Within r2SCAN meta-GGA, NbRh$_{2}$Zn intermetallic (I4/mmm) is found to have an energy of formation of -0.59 eV/atom. Within r2SCAN meta-GGA, neptunium manganese germanide (NpMn$_{2}$Ge$_{2}$) (I4/mmm) (remark: not the ground state; doubtful) is found to have an energy of formation of -0.43 eV/atom. Ba$_{2}$LiAg$_{3}$In$_{4}$ intermetallic (P-4m2) was studied in r2SCAN meta-GGA, where its energy of formation equals -0.36 eV/atom. Within BEEF-vdW, MnPd$_{3}$Au$_{4}$ intermetallic (Immm) (remark: doubtful: it includes the strain energy of another functional's geometry) is found to have an energy of formation of -0.16 eV/atom. VMo$_{2}$Se$_{4}$Te$_{2}$ (P3m1) was studied in rev-vdW-DF2, where its energy of formation equals -0.52 eV/atom. BaNi$_{3}$ intermetallic (R-3m) was studied in TPSS (remark: doubtful: it includes the strain energy of another functional's geometry), where its energy of formation equals 0.06 eV/atom. Within r²SCAN+rVV10, CSe$_{2}$ (P4$_{2}$/mnm) (initial structure: P42/mnm) is found to have an energy of formation of 0.70 eV/atom. BiSb$_{3}$P$_{4}$Te$_{4}$ (P1) was studied in DFT-LDA, where its energy of formation equals 0.15 eV/atom.